DFT results

Crystal & Space group & Case & Functional & Remark & Result \\
\hline
antiperovskite La3PbC & - & r2SCAN structure & r²SCAN + spin-orbit coupling & - & ballistic conductance per unit area across the (001) plane 0.285 ×10¹⁵ S/m²; ballistic conductance per unit area across the (110) plane 0.290 ×10¹⁵ S/m²; ballistic conductance per unit area across the (111) plane 0.293 ×10¹⁵ S/m² \\
CsCl-type LiAg & Pm-3m & - & TASK & not checked against measurements & ballistic conductance per unit area across the (001) plane 0.738 ×10¹⁵ S/m²; ballistic conductance per unit area across the (110) plane 0.718 ×10¹⁵ S/m²; ballistic conductance per unit area across the (111) plane 0.768 ×10¹⁵ S/m²; average Sharvin conductance per unit area over all plane orientations 0.740 ×10¹⁵ S/m² \\
orthorhombic Ni3Sb & - & with the a axis shorter than b & RPBE & not checked against measurements & ballistic conductance per unit area across the (111) plane 0.843 ×10¹⁵ S/m²; average Sharvin conductance per unit area over all plane orientations 0.816 ×10¹⁵ S/m² \\
CsHgBr3 & Pm-3m & r2SCAN structure & HSE06 hybrid DFT & without dispersion, so weakly bound layers or chains may lie too far apart; its Fermi surface is small, so slight doping could change this greatly & ballistic conductance per unit area across the (001) plane 0.0219 ×10¹⁵ S/m²; ballistic conductance per unit area across the (110) plane 0.0244 ×10¹⁵ S/m²; ballistic conductance per unit area across the (111) plane 0.0247 ×10¹⁵ S/m² \\
Tl2PdSe2 & Pbam & r2SCAN structure, axes c < a < b & GGA-PBEsol & without dispersion, so weakly bound layers or chains may lie too far apart; it has a gap, or nearly one, in some functional, so may be no metal & ballistic conductance per unit area across the (001) plane 0.0568 ×10¹⁵ S/m²; ballistic conductance per unit area across the (100) plane 0.0459 ×10¹⁵ S/m²; ballistic conductance per unit area across the (010) plane 0.0646 ×10¹⁵ S/m²; ballistic conductance per unit area across the (110) plane 0.0528 ×10¹⁵ S/m²; ballistic conductance per unit area across the (101) plane 0.0552 ×10¹⁵ S/m²; ballistic conductance per unit area across the (011) plane 0.0586 ×10¹⁵ S/m² \\
YNiGa4 & Cmcm & r2SCAN structure, axes a < c < b & GGA-PBEsol & - & ballistic conductance per unit area across the (111) plane 0.516 ×10¹⁵ S/m² \\
ScPtSi & Pnma & r2SCAN structure, axes b < a < c & HSE06 hybrid DFT & - & ballistic conductance per unit area across the (001) plane 0.255 ×10¹⁵ S/m²; ballistic conductance per unit area across the (100) plane 0.324 ×10¹⁵ S/m²; ballistic conductance per unit area across the (010) plane 0.596 ×10¹⁵ S/m²; ballistic conductance per unit area across the (110) plane 0.527 ×10¹⁵ S/m²; ballistic conductance per unit area across the (101) plane 0.304 ×10¹⁵ S/m²; ballistic conductance per unit area across the (011) plane 0.539 ×10¹⁵ S/m² \\
L21 ScAg2In & - & r2SCAN structure & HSE06 hybrid DFT & - & ballistic conductance per unit area across the (001) plane 0.447 ×10¹⁵ S/m²; ballistic conductance per unit area across the (110) plane 0.456 ×10¹⁵ S/m²; ballistic conductance per unit area across the (111) plane 0.487 ×10¹⁵ S/m² \\
L21 ScCu2Ga & - & r2SCAN structure & r²SCAN + spin-orbit coupling & - & ballistic conductance per unit area across the (001) plane 0.555 ×10¹⁵ S/m²; ballistic conductance per unit area across the (110) plane 0.566 ×10¹⁵ S/m²; ballistic conductance per unit area across the (111) plane 0.600 ×10¹⁵ S/m² \\
γ-MoNi3 & - & r2SCAN structure, axes a < c < b & r2SCAN meta-GGA & - & ballistic conductance per unit area across the (001) plane 0.393 ×10¹⁵ S/m²; ballistic conductance per unit area across the (100) plane 0.472 ×10¹⁵ S/m²; ballistic conductance per unit area across the (010) plane 1.19 ×10¹⁵ S/m²; ballistic conductance per unit area across the (110) plane 0.824 ×10¹⁵ S/m²; ballistic conductance per unit area across the (101) plane 0.460 ×10¹⁵ S/m²; ballistic conductance per unit area across the (011) plane 0.825 ×10¹⁵ S/m² \\
YPd & Cmcm & r2SCAN structure, axes a < c < b & LAK & - & ballistic conductance per unit area across the (001) plane 0.742 ×10¹⁵ S/m²; ballistic conductance per unit area across the (100) plane 0.577 ×10¹⁵ S/m²; ballistic conductance per unit area across the (010) plane 0.397 ×10¹⁵ S/m²; ballistic conductance per unit area across the (110) plane 0.577 ×10¹⁵ S/m²; ballistic conductance per unit area across the (101) plane 0.690 ×10¹⁵ S/m²; ballistic conductance per unit area across the (011) plane 0.697 ×10¹⁵ S/m² \\
orthorhombic CuS & Cmcm & r2SCAN structure, axes a < b < c & LAK & - & ballistic conductance per unit area across the (001) plane 0.143 ×10¹⁵ S/m²; ballistic conductance per unit area across the (100) plane 0.427 ×10¹⁵ S/m²; ballistic conductance per unit area across the (010) plane 0.419 ×10¹⁵ S/m²; ballistic conductance per unit area across the (110) plane 0.418 ×10¹⁵ S/m²; ballistic conductance per unit area across the (101) plane 0.417 ×10¹⁵ S/m²; ballistic conductance per unit area across the (011) plane 0.391 ×10¹⁵ S/m² \\
ThCr2Si2-type BaNi2As2 & - & r2SCAN structure & r2SCAN meta-GGA & - & ballistic conductance per unit area across the (001) plane 0.310 ×10¹⁵ S/m²; ballistic conductance per unit area across the (100) plane 0.751 ×10¹⁵ S/m²; ballistic conductance per unit area across the (110) plane 0.747 ×10¹⁵ S/m²; ballistic conductance per unit area across the (101) plane 0.728 ×10¹⁵ S/m²; ballistic conductance per unit area across the (111) plane 0.734 ×10¹⁵ S/m² \\
SrNi4Sn2 & I4/mcm & r2SCAN structure & GGA-PBEsol & - & ballistic conductance per unit area across the (001) plane 0.589 ×10¹⁵ S/m²; ballistic conductance per unit area across the (100) plane 0.417 ×10¹⁵ S/m²; ballistic conductance per unit area across the (110) plane 0.412 ×10¹⁵ S/m²; ballistic conductance per unit area across the (101) plane 0.555 ×10¹⁵ S/m²; ballistic conductance per unit area across the (111) plane 0.513 ×10¹⁵ S/m² \\
Au3Cd & Pm-3m & r2SCAN structure & GGA-PBEsol & - & ballistic conductance per unit area across the (001) plane 0.819 ×10¹⁵ S/m²; ballistic conductance per unit area across the (110) plane 0.861 ×10¹⁵ S/m²; ballistic conductance per unit area across the (111) plane 0.833 ×10¹⁵ S/m² \\
EuGe2-type CaSi2 & - & r2SCAN structure & GGA-PBEsol & - & ballistic conductance per unit area across the (0001) plane 0.173 ×10¹⁵ S/m²; ballistic conductance per unit area across the (10-10) plane 0.251 ×10¹⁵ S/m²; ballistic conductance per unit area across the (11-20) plane 0.250 ×10¹⁵ S/m²; ballistic conductance per unit area across the (10-11) plane 0.238 ×10¹⁵ S/m² \\
LiNi2Si & Fm-3m & - & r²SCAN + spin-orbit coupling & not checked against measurements & ballistic conductance per unit area across the (001) plane 1.14 ×10¹⁵ S/m²; ballistic conductance per unit area across the (110) plane 1.18 ×10¹⁵ S/m²; ballistic conductance per unit area across the (111) plane 1.22 ×10¹⁵ S/m²; average Sharvin conductance per unit area over all plane orientations 1.18 ×10¹⁵ S/m² \\
Li4RhH4 & I4/m & r2SCAN structure & r²SCAN + spin-orbit coupling & - & ballistic conductance per unit area across the (001) plane 0.421 ×10¹⁵ S/m²; ballistic conductance per unit area across the (100) plane 0.319 ×10¹⁵ S/m²; ballistic conductance per unit area across the (110) plane 0.310 ×10¹⁵ S/m²; ballistic conductance per unit area across the (101) plane 0.417 ×10¹⁵ S/m²; ballistic conductance per unit area across the (111) plane 0.403 ×10¹⁵ S/m² \\
Lu3Cu4Si4 & Immm & r2SCAN structure, axes a < b < c & GGA-PBEsol & - & ballistic conductance per unit area across the (111) plane 0.323 ×10¹⁵ S/m² \\
L10 TiAl & - & - & LAK & not checked against measurements & ballistic conductance per unit area across the (001) plane 0.720 ×10¹⁵ S/m²; ballistic conductance per unit area across the (100) plane 0.824 ×10¹⁵ S/m²; ballistic conductance per unit area across the (110) plane 0.837 ×10¹⁵ S/m²; ballistic conductance per unit area across the (101) plane 0.829 ×10¹⁵ S/m²; ballistic conductance per unit area across the (111) plane 0.844 ×10¹⁵ S/m²; average Sharvin conductance per unit area over all plane orientations 0.819 ×10¹⁵ S/m² \\
Mg3Ir & P63cm & r2SCAN structure & LAK & - & ballistic conductance per unit area across the (0001) plane 0.417 ×10¹⁵ S/m²; ballistic conductance per unit area across the (10-10) plane 0.407 ×10¹⁵ S/m²; ballistic conductance per unit area across the (11-20) plane 0.411 ×10¹⁵ S/m²; ballistic conductance per unit area across the (10-11) plane 0.452 ×10¹⁵ S/m² \\
Mo2RuB2 & Pnnm & r2SCAN structure, axes c < a < b & HSE06 hybrid DFT & - & ballistic conductance per unit area across the (001) plane 0.776 ×10¹⁵ S/m²; ballistic conductance per unit area across the (100) plane 0.432 ×10¹⁵ S/m²; ballistic conductance per unit area across the (010) plane 0.621 ×10¹⁵ S/m²; ballistic conductance per unit area across the (110) plane 0.526 ×10¹⁵ S/m²; ballistic conductance per unit area across the (101) plane 0.723 ×10¹⁵ S/m²; ballistic conductance per unit area across the (011) plane 0.756 ×10¹⁵ S/m² \\
Sr2Bi3 & Pnna & r2SCAN structure, axes c < b < a & HSE06 hybrid DFT & without dispersion, so weakly bound layers or chains may lie too far apart & ballistic conductance per unit area across the (111) plane 0.190 ×10¹⁵ S/m² \\
Hf2Pd2In & P4/mbm & - & r2SCAN meta-GGA & not checked against measurements; the lattice has imaginary phonons at 295 K in one or more functionals & ballistic conductance per unit area across the (001) plane 0.704 ×10¹⁵ S/m²; ballistic conductance per unit area across the (100) plane 0.289 ×10¹⁵ S/m²; ballistic conductance per unit area across the (110) plane 0.265 ×10¹⁵ S/m²; ballistic conductance per unit area across the (101) plane 0.654 ×10¹⁵ S/m²; ballistic conductance per unit area across the (111) plane 0.617 ×10¹⁵ S/m²; average Sharvin conductance per unit area over all plane orientations 0.457 ×10¹⁵ S/m² \\
Re3N & P-6m2 & r2SCAN structure & HSE06 hybrid DFT & - & ballistic conductance per unit area across the (0001) plane 0.978 ×10¹⁵ S/m²; ballistic conductance per unit area across the (10-10) plane 0.707 ×10¹⁵ S/m²; ballistic conductance per unit area across the (11-20) plane 0.718 ×10¹⁵ S/m²; ballistic conductance per unit area across the (10-11) plane 0.795 ×10¹⁵ S/m² \\
ZrIrSn & P-62m & r2SCAN structure & GGA-PBEsol & - & ballistic conductance per unit area across the (0001) plane 0.359 ×10¹⁵ S/m²; ballistic conductance per unit area across the (10-10) plane 0.0446 ×10¹⁵ S/m²; ballistic conductance per unit area across the (11-20) plane 0.0453 ×10¹⁵ S/m²; ballistic conductance per unit area across the (10-11) plane 0.310 ×10¹⁵ S/m² \\
NiPdGe & P4/nmm & r2SCAN structure & HSE06 hybrid DFT & - & ballistic conductance per unit area across the (001) plane 0.259 ×10¹⁵ S/m²; ballistic conductance per unit area across the (100) plane 0.307 ×10¹⁵ S/m²; ballistic conductance per unit area across the (110) plane 0.300 ×10¹⁵ S/m²; ballistic conductance per unit area across the (101) plane 0.297 ×10¹⁵ S/m²; ballistic conductance per unit area across the (111) plane 0.289 ×10¹⁵ S/m² \\
LiIrB & Fddd & r2SCAN structure, axes a < b < c & GGA-PBEsol & - & ballistic conductance per unit area across the (111) plane 0.139 ×10¹⁵ S/m² \\
β-Sr2GeN2 & - & r2SCAN structure, axes a < b < c & GGA-PBEsol & its Fermi surface is small, so slight doping could change this greatly & ballistic conductance per unit area across the (111) plane 0.0303 ×10¹⁵ S/m² \\
RbTe2O6 & Fd-3m & r2SCAN structure & r2SCAN meta-GGA & its Fermi surface is small, so slight doping could change this greatly & ballistic conductance per unit area across the (001) plane 0.0461 ×10¹⁵ S/m²; ballistic conductance per unit area across the (110) plane 0.0506 ×10¹⁵ S/m²; ballistic conductance per unit area across the (111) plane 0.0523 ×10¹⁵ S/m² \\
YGe3 & Cmcm & r2SCAN structure, axes c < a < b & HSE06 hybrid DFT & - & ballistic conductance per unit area across the (001) plane 0.563 ×10¹⁵ S/m²; ballistic conductance per unit area across the (100) plane 0.544 ×10¹⁵ S/m²; ballistic conductance per unit area across the (010) plane 0.227 ×10¹⁵ S/m²; ballistic conductance per unit area across the (110) plane 0.538 ×10¹⁵ S/m²; ballistic conductance per unit area across the (101) plane 0.524 ×10¹⁵ S/m²; ballistic conductance per unit area across the (011) plane 0.556 ×10¹⁵ S/m² \\
HfIrGe & Pnma & r2SCAN structure, axes b < a < c & LAK & - & ballistic conductance per unit area across the (001) plane 0.426 ×10¹⁵ S/m²; ballistic conductance per unit area across the (100) plane 0.352 ×10¹⁵ S/m²; ballistic conductance per unit area across the (010) plane 0.378 ×10¹⁵ S/m²; ballistic conductance per unit area across the (110) plane 0.362 ×10¹⁵ S/m²; ballistic conductance per unit area across the (101) plane 0.400 ×10¹⁵ S/m²; ballistic conductance per unit area across the (011) plane 0.403 ×10¹⁵ S/m² \\